Computed values

cubic ordered Ba0.25Sr0.75O [Pm-3m]
functional: r2SCAN
energy of formation: -2.88 eV/atom

Sn6As5P [Cm]
functional: rVV10
energy of formation: -0.04 eV/atom

orthorhombic Sr2SnTe3 [Immm]
functional: PBEsol
energy of formation: -1.23 eV/atom

rhombohedral YNiGa2 [R-3m]
functional: PBEsol
energy of formation: -0.62 eV/atom

tetragonal Hf5Mg [P4/mmm]
functional: TM
energy of formation: 0.06 eV/atom

monoclinic Ba3Hf3Sb5P [Cm]
functional: r2SCAN+SOC
remark: doubtful: it includes the strain energy of another functional's geometry
energy of formation: -0.98 eV/atom

Ba2SrPbPt2O6 [Cm]
functional: HSE06
energy of formation: -1.73 eV/atom

trigonal BaHfV2O8 [P-3m1]
functional: r2SCAN+rVV10
energy of formation: -3.12 eV/atom